First-principles data

DFT (r2SCAN) predicts that Sn in P63/mmc has a mean distance to the nearest neighbour of 2.838 Å, a lattice constant a of 4.635 Å, a lattice constant c of 15.20 Å and a mean distance from the Sn site to its 4 nearest neighbours of 2.842 Å.
DFT (r2SCAN) gives MnCo2Mg3 in P4/mmm (on the lattice of MnCo2Tl3) a mean distance to the nearest neighbour of 2.732 Å and a mean distance from the Mg site to its first shell of neighbours of 2.980 Å.
DFT (r2SCAN) predicts that PtPdSi in Amm2 (+3% uniaxial strain along [100], other dimensions held) has a mean distance to the nearest neighbour of 2.445 Å, a shortest distance from Pt to its first shell of neighbours of 2.393 Å and a longest distance from Pt to its first shell of neighbours of 2.970 Å.
r²SCAN+rVV10 predicts that nickel selenide (Ni$_{2}$Se$_{3}$) in R-3m (in the Pd$_{2}$Se$_{3}$ lattice) has a mean distance to the nearest neighbour of 2.421 Å and a mean distance from the Ni site to its 6 nearest neighbours of 2.447 Å.
DFT (PBEsol) gives HfNi$_{7}$ intermetallic in P-6m2 (+3.6% shear deformation between [1-100] and [0001]) a mean distance to the nearest neighbour of 2.445 Å, a shortest distance from Ni to its first shell of neighbours of 2.393 Å and a longest distance from Ni to its first shell of neighbours of 2.683 Å.
DFT (r2SCAN) predicts that In2AlN3 in P3m1 (+1.5% uniaxial strain along [0001], other dimensions held) has a mean distance to the nearest neighbour of 2.028 Å, a shortest distance from N to its first shell of neighbours of 1.875 Å and a longest distance from N to its first shell of neighbours of 2.211 Å.
DFT (r2SCAN) gives BaSrCo4O8 in P-31m (on the lattice of BaSrFe4O8) a mean distance to the nearest neighbour of 1.980 Å and a mean distance from the Co site to its 4 nearest neighbours of 1.860 Å.
DFT (r2SCAN) gives dolomite (MgCaC$_{2}$O$_{6}$) (ε = +1.6% along [11-20], all other strain components zero) a mean distance to the nearest neighbour of 1.476 Å, a shortest distance from Ca to its first shell of neighbours of 2.384 Å and a longest distance from Ca to its first shell of neighbours of 2.406 Å.